First-principles data

cubic lithium [Fm-3m] by DFT-r2SCAN (remark: not checked against measurements) => e-ph coupling constant 0.374, λtr 0.385, ωln (log-averaged phonon frequency) 19.1 meV; vs observed: Li (phase not stated): electron–phonon coupling constant 0.45 (point-contact (transport-like) lambda, free-electron model, point-contact spectroscopy)
ZrO2, tetragonal, S.G. P42/nmc, cation sites 6.25% Y and 6.25% Ta, in-plane lattice fixed to the polar phase's (001) plane at -2% biaxial strain, most stable orientation of this phase, one Zr28Y2Ta2O64 special quasirandom structure by DFT (LDA) (remark: not checked against measurements) => minimum pseudocubic lattice parameter 4.923 Å, intermediate axis length of the pseudocubic unit cell 5.096 Å, longest pseudocubic lattice constant 5.112 Å
amorphous ternary oxide containing indium and gallium in a mole ratio of 1 to 1, O atom (bonded to 2 In and 1 Ga; 3.31 Å from the defect) at an O vacancy (charge +2; the missing O was bonded to 1 In and 2 Ga; nearest metals Ga at 1.7 Å, Ga at 1.8 Å, In at 2.1 Å, Ga at 3.0 Å and Ga at 3.2 Å) by DFT-r2SCAN (remark: not checked against measurements; a learned potential made the glass; without the cell's charged background, about 0.2 eV higher per unit of positive charge; with the core hole its sign may differ) => initial-state O 1s binding energy relative to the average for oxygen in the defect-free film -0.55 eV, O 1s binding energy shift without final-state effects, relative to the same atom in the absence of the defect -0.43 eV
gaseous W(vinyl)F5, name: pentafluoro(vinyl)tungsten by ωB97X-D3(BJ) => distance between the central W atom and a coordinating C atom 2.094 Å, distance from the W centre to the nearest ligand F atom 1.847 Å, largest W–F separation between centre and ligand 1.871 Å, minimum bond angle θ(C–W–F) 82 °, largest angle subtended at W by C and F 159 °, F-W-F bond angle (min.) 83 °
aqueous cleavage of the Si-O bond of Si(OH)3-OB(OH)3⁻ (a cluster model of borosilicate glass) by HF with H3O⁺, with 3 extra water molecules treated explicitly, 1 mol L⁻¹ preassembled etchant, via an associative pathway by ωB97M-V/C-PCM//B3LYP-D4 (remark: this method missed its lab check) => relative Gibbs energy of intermediate 4 (adduct, 25 °C, separated reactants taken as zero) -55.6 kJ/mol, free-energy difference at 25 °C (fifth transition state, with Si–O cleavage, minus separated reactants) -41.1 kJ/mol, G(product complex) − G(separated reactants) at 25 °C -75.7 kJ/mol
hydrogenated amorphous silicon carbon nitride (SiCN:H) with 21 at.% H (model composition Si46N32C26H28), one He atom, site: bottleneck of one cell, ring atoms: 9 Si, 4 C, 5 N, center to nearest atom of undisturbed glass: 1.49 Å, closest contact: He–H 1.72 Å by r2SCAN+rVV10 (remark: not checked against measurements; the glass is a bond-switching model) => activation energy of permeability (peak of the lowest-barrier path across the glass, gas-phase reference) 0.63 eV, activation energy for diffusion, from the most stable site to the top of the easiest path through the glass 0.65 eV, ZPVE contribution to the permeation energy barrier 0.06 eV
reaction Al(acac)* → Al* + acac* on Al/Co-terminated CoAl(110), acac: acetylacetonate by r2SCAN+rVV10//rev-vdW-DF2 (remark: this method puts whole depositions too far uphill; the slab's lower magnetic state isn't used) => reaction energy relative to isolated adsorbed species, without coadsorbate interactions 0.79 eV
gaseous SiH3CHSiH2CH3 by ωB97M-V//ωB97X-D3(BJ) (remark: not checked against measurements) => adiabatic electron affinity EA_ad 1.80 eV
AlMe3 adsorbed on bare GaN(10-10), coverage 1.01 per nm², intact by RPBE-D3//r2SCAN+rVV10 (remark: not checked against measurements; partly dissociated, with a bond stretched by over 18%; at best metastable, as a reacted form is lower in r2SCAN+rVV10) => E(adsorbate/surface) − E(surface) − ½E(Al2Me6) -1.69 eV
gas-phase dissociation GeCl3(OEt)⁻ → GeCl3 + OEt⁻ by ωB97M-V//ωB97X-D3(BJ) (remark: not checked against measurements) => 0 K dissociation energy 3.65 eV
bare W(110) surface, reaction Ru(EtCp)(NC4H4) → C11H12NRu* + H* (by C-H scission; Ru(EtCp)(NC4H4) = (ethylcyclopentadienyl)(pyrrolyl)ruthenium), 1.13 nm² periodic slab, gas held at 10 Pa by transition-state theory on optB88-vdW//r2SCAN+rVV10 (remark: r2SCAN+rVV10 missed its lab check on sticking probabilities; with estimated vibrations) => log kb (base 10, backward reaction, s⁻¹) at 250 °C 5.8, log10 of the reaction probability at 250 °C 0.0
Si(100)-(2×1) surface with every surface dimer terminated by one F per atom, etch step (*Si)2SiF2 → the surface without it + SiF2(g) (SiF2 leaving; once the site has reacted with 1 F2), 1.18 nm² surface cell by transition-state theory on r2SCAN+rVV10 (remark: this method missed its lab check on barriers; the products lie above the transition state; the saddle may be that of another motion) => log10 k for crossing the barrier at 25 °C (k in s⁻¹) -34.3, log10 k for crossing the barrier at 250 °C (k in s⁻¹) -13.0, log10 k for crossing the barrier at 600 °C (k in s⁻¹) -1.6
cyclo-CH2CH2CH2CH2CH2CH2CH2CH2_ads at the Ir(211) surface by r2SCAN+rVV10//rev-vdW-DF2 (remark: the same calculation in rev-vdW-DF2 missed its lab check on binding energies) => G_ads (harmonic), 10 Pa, 200 °C -0.07 eV, G_ads (harmonic), 10 Pa, 300 °C 0.19 eV, G_ads (harmonic), 10 Pa, 400 °C 0.45 eV
polar dissociation of an isolated SnF3I molecule to SnF2I⁺ and F⁻ by electron impact by r2SCAN-D4//ωB97X-D3(BJ) (remark: not checked against measurements) => thermochemical threshold at 0 K 10.20 eV
bare Ru(0001) surface, reaction MoCp2H2 → C10H11Mo* + H* (by C-H scission; MoCp2H2 = bis(cyclopentadienyl)dihydridomolybdenum), 1.01 nm² supercell by rev-vdW-DF2//r2SCAN+rVV10 (remark: r2SCAN+rVV10 missed its lab check on barriers; crowded by its periodic images; the adsorbed molecule has a nearly broken bond) => ETS − EIS, with the adsorbed state as initial state (IS) 0.86 eV
reaction [Fe(H2O)6]³⁺ + C2H3N ⇌ [Fe(C2H3N)(H2O)5]³⁺ + H2O in aqueous solution, ligand, in any protonation state: acetonitrile by ωB97M-V/SMD//B3LYP-D4 with 12 explicit outer waters (remark: this method missed its lab check; the method's mean absolute error on like measurements is 1.8 log units; a structure keeps a stray imaginary mode) => log10 K_assoc at T = 25 °C -2.5, ΔG°_rxn(25 °C) 14.3 kJ/mol
m-hafnium oxide, cobalt substitutional on hafnium, total spin moment of 3 μB in the +2 charge state and 2 μB in the +1 charge state, with a metastable structure in the +1 charge state by DFT-HSE06 (remark: the same atoms are lower as another defect; the spin is unsure; such values missed their lab check) => ħω_eff, charge state q = +2, along the +2/+1 configuration coordinate 23 meV, energy released on relaxing charge state +1 from the equilibrium geometry of charge state +2 to its own 0.97 eV, Huang–Rhys factor on the q = +1 potential energy surface, starting from the q = +2 structure 33, ħω_eff, charge state q = +1, along the +2/+1 configuration coordinate 23 meV, PL band width W(0 K) for electron capture by the +2 state 0.45 eV
gas-phase reaction Al(iPr-amd)Cl2 → AlHCl2 + CH3CH(CH3)NC(CH3)NC(CH3)CH3, iPr-amd: N,N'-diisopropylacetamidinate by RPBE//PBE0-D3(BJ) (remark: the same calculation in ωB97M-V missed its lab check on main-group barriers; the saddle lies below the separated products; a bond opens before this saddle, over an unknown barrier) => ΔH‡_298 (single step) 173.8 kJ/mol
gaseous WO2(NH2)⁻, singlet, anion of: amidodioxotungsten by ωB97X-D3(BJ) => charge on the W atom from Hirshfeld population analysis (HPA) 0.17 e, Hirshfeld partial charge on each oxygen atom -0.49 e, net Hirshfeld charge on the amido (NH2) group -0.18 e
gaseous LaF, name: lanthanum monofluoride by PBE0-D3(BJ)//ωB97X-D3(BJ) (remark: not a one-electron transition, so may not be a spectrum's first strong band) => VIE 5.61 eV
the gas-phase dissociative electron attachment e⁻ + C3H6 → CH3CCH2⁻ + H, parent molecule: propene by B2GP-PLYP-D3(BJ)//ωB97X-D3(BJ) (remark: not checked against measurements) => thermochemical threshold at 0 K 3.93 eV
O2 on the Si-terminated (110) surface of Mo3Si by RPBE//rev-vdW-DF2 (remark: the same calculation in rev-vdW-DF2 missed its lab check on binding energies) => G_ads (harmonic), 10 Pa, 200 °C -0.63 eV, G_ads (harmonic), 10 Pa, 300 °C -0.38 eV, G_ads (harmonic), 10 Pa, 400 °C -0.14 eV
Mo(110) with half a monolayer of O adsorbed at three-fold hollows in a (2×1) pattern, O atom (bonded to H and C; donating an H bond to O) of intact adsorbed tBuCOOH, θ = 0.89 nm⁻² by RPBE ΔSCF on r2SCAN+rVV10 geometries (remark: its lab check passed, but had no case like this) => O 1s core-electron binding energy (CEBE) from EF on a scale anchored to one measured line 533.13 eV
quartz (silica) [P3_221], iron interstitial, charge +1, spin 3/2, about C2 symmetry, nucleus: O with 2 Si at 1.64 to 1.65 Å and 1 Fe at 2.11 Å, 2.11 Å from the atom with the most spin, mean of 2 alike by DD-PBE0 on HSE06 geometries => ¹⁷O A_iso -6.67 MHz, b(¹⁷O) in A∥ = a + 2b -1.13 MHz, ¹⁷O quadrupolar coupling constant CQ -5.06 MHz, atomic spin population (Voronoi partitioning) 0.021 electrons
isolated neutral Zn–Xe diatomic system, lowest-lying electronic state obtained by scalar-relativistic r2SCAN => highest occupied molecular orbital energy at a separation of 0.7 Å -2.06 eV, highest occupied molecular orbital energy at a separation of 0.8 Å -2.41 eV, highest occupied molecular orbital energy at a separation of 0.9 Å -2.74 eV, highest occupied molecular orbital energy at a separation of 1 Å -3.04 eV, highest occupied molecular orbital energy at a separation of 1.1 Å -3.21 eV, highest occupied molecular orbital energy at a separation of 1.2 Å -3.32 eV
LaNiSi [I41md], r2SCAN structure by DFT-PBEsol => a-axis ρ₀λ figure of merit in the constant-mean-free-path approximation 17.8 ×10⁻¹⁶ Ω m², ρ₀λ product along c (constant mean free path approximation) 33.8 ×10⁻¹⁶ Ω m², product of bulk resistivity and electron mean free path ρ0λ (constant λ, conductivity averaged over directions) 21.1 ×10⁻¹⁶ Ω m²
interstitial H at the coincidence interface of Al3Sc(111) with N-terminated TiN(111), most stable interstitial site, one solute atom per 0.87 nm², matched at 1:4 surface cells, rotated by 0°, TiN strained by -3.4% and -3.4% by DFT-r2SCAN (remark: not checked against measurements; an idealized interface, with no sites tried inside the TiN) => solute segregation energy from a bulk interstitial position in Al3Sc (negative for binding) -0.90 eV
amorphous Al2O3 with 7.2 OH/nm², reaction O-H* + SiMe3(OMe) → O-SiMe3* + MeOH (SiMe3(OMe) = methoxytrimethylsilane), 1.11 nm² periodic slab, gas held at 10 Pa by transition-state theory on r2SCAN+rVV10 (remark: not checked against measurements; one patch of a glass that a learned potential made; the slab has a lower form) => Arrhenius activation energy for desorption of the gaseous product at 250 °C 0.66 eV, log10 of the frequency factor for desorption of the gaseous product in s⁻¹ at 250 °C 18.0, base-10 logarithm of the product desorption rate constant in s⁻¹ at 250 °C 11.6
an extra Ag atom in amorphous As2Se3, charge 0, mean over cells by DD-PBE0 on r2SCAN geometries (remark: not checked against measurements; a learned potential made the glass; charge or spin leaves the guest in some cells; the guest binds to a flaw of the glass in some cells) => activation barrier for moving 10 Å from the ground-state site 0.62 eV
bond scission in Ta(NH2)(HI)* to give Ta(NH2)* and HI* on the N-terminated ε-TaN(10-11) slab by harmonic transition-state theory on optB88-vdW//rev-vdW-DF2 (remark: the same calculation in rev-vdW-DF2 missed its lab check on barriers) => 200 °C forward rate constant, log10(k/s⁻¹) 10.4, 300 °C forward rate constant, log10(k/s⁻¹) 11.0, 400 °C forward rate constant, log10(k/s⁻¹) 11.4, log10 of the reverse rate constant in s⁻¹ at 300 °C, per site at unit coverages 9.5
Al/Rh-terminated RhAl(110) with one Rh atom 2.3 Å below the surface replaced by Ge by r2SCAN+rVV10 on rescaled rev-vdW-DF2 geometries (remark: the same calculation in rev-vdW-DF2 missed its lab check on pure metals; metastable, as a structure with a displaced host atom lies lower) => substitution energy of Ge for Rh relative to bulk Ge and bulk Rh 3.08 eV, energy change on moving the impurity to this site from an equivalent site 4.3 Å below the surface -0.90 eV
gaseous Nb(NMe2)5, name: pentakis(dimethylamido)niobium by r2SCAN-D4//ωB97X-D3(BJ) (remark: not checked against measurements) => VIE 6.40 eV, adiabatic ionization energy 5.91 eV, adiabatic electron affinity EA_ad 0.25 eV, VDE of the anion 0.57 eV